Computed values

At the r²SCAN+U level, the FeNbF<sub>6</sub>(-111) surface (space group P-1) (outermost layer F, subsurface 2 F) shows a perpendicular relaxation of the outermost fluorine atoms away from the slab's central plane of 0.04 Å.
At the r²SCAN level, the (100) surface of PtGa (space group P213) (ending in PtGa over PtGa) shows a perpendicular relaxation of the outermost gallium atoms away from the slab's central plane of -0.11 Å and a perpendicular relaxation of the outermost platinum atoms away from the slab's central plane of -0.23 Å.
At the r²SCAN+U level, the CrVMoO<sub>7</sub>(011) surface (space group P-1) (outermost layer O, subsurface O, V and O) shows a perpendicular relaxation of the outermost oxygen atoms away from the slab's central plane of 0.23 Å.
At the r²SCAN level, the MgMn<sub>3</sub>Ru<sub>3</sub>As<sub>4</sub>(11-20) surface (space group P-6m2) (outermost layer As, subsurface MnRu) shows a perpendicular relaxation of the outermost arsenic atoms away from the slab's central plane of 0.08 Å.
According to r²SCAN, the hexagonal Laves phase HfAl<sub>2</sub>(10-10) surface (outermost layer Hf<sub>2</sub>Al, subsurface 2 Al) has a perpendicular relaxation of the outermost hafnium atoms away from the slab's central plane of -0.17 Å and a perpendicular relaxation of the outermost aluminum atoms away from the slab's central plane of 0.20 Å.
According to r²SCAN, the GaTi<sub>3</sub>N<sub>2</sub>(10-10) surface (space group P6<sub>3</sub>/mmc) (outermost layer 0.5 Ga (out of GaTi), subsurface Ti (out of TiN), N (out of TiN), Ga<sub>0.5</sub>Ti (out of GaTi) and TiN) has a perpendicular relaxation of the outermost gallium atoms away from the slab's central plane of -0.26 Å.
At the r²SCAN level, the monoclinic NiP<sub>2</sub>(100) surface (outermost layer P, subsurface Ni) shows a perpendicular relaxation of the outermost phosphorus atoms away from the slab's central plane of -0.38 Å.
At the r²SCAN level, the (010) facet of gunningite (ZnSO<sub>4</sub>·H<sub>2</sub>O) (outermost layer 2 O, subsurface 2 H) shows a perpendicular relaxation of the outermost oxygen atoms away from the slab's central plane of -0.09 Å.
According to r²SCAN, the TaCo<sub>2</sub>B(001) surface (space group P2<sub>1</sub>/c) (outermost layer Ta, subsurface B) has a perpendicular relaxation of the outermost tantalum atoms away from the slab's central plane of -0.23 Å.
At the r²SCAN+U level, the MgFeF<sub>4</sub>(010) surface (space group Cmmm) (outermost layer F, subsurface MgFeF<sub>2</sub>) shows a perpendicular relaxation of the outermost fluorine atoms away from the slab's central plane of -0.07 Å.
According to r²SCAN, the (101) surface of Ca3Al2O6 (space group I4/mmm) (ending in AlO over O) has a perpendicular relaxation of the outermost aluminum atoms away from the slab's central plane of -0.15 Å and a perpendicular relaxation of the outermost oxygen atoms away from the slab's central plane of 0.16 Å.
At the r²SCAN level, the SrBi<sub>2</sub>O<sub>6</sub>(10-12) surface (space group P6<sub>3</sub>/mcm) (outermost layer O, subsurface O and Bi) shows a perpendicular relaxation of the outermost oxygen atoms away from the slab's central plane of -0.05 Å.